Computed values

CaAg2O4 (I41/a)
functional: DFT-r2SCAN
static εr: 12

Y2Cu(SO4)2(TeO3)2 (P-1)
functional: r²SCAN and HSE06
static εr: 9

SiTe2 (P21/c)
functional: r²SCAN and r²SCAN+rVV10
static εr: 9

NaSrCrF6 (P21/c)
functional: r²SCAN+U and HSE06
static εr: 8

monoclinic sodium vanadyl phosphate
functional: r²SCAN+U and HSE06
static εr: 11

NaAs (P2₁2₁2₁)
functional: DFT-r2SCAN
static εr: 14

RhGeSbO₆ (P3̄1c)
functional: DFT-r2SCAN
static εr: 11

YGeF₇ (P2₁/c)
functional: DFT-r2SCAN
static εr: 7